DFT results

Crystal	Symmetry	Method	Total magnetic moment per atom [Bohr magnetons per atom]
Bi4NbRbTi2	C2/m	r2SCAN	0.00
BeHPd3	P4/mmm	r2SCAN	0.00
PtSe2 (platinum(IV) selenide)	P-3m1	r2SCAN	0.00
Lu3ScS2Br4	P3m1	r2SCAN+rVV10	0.00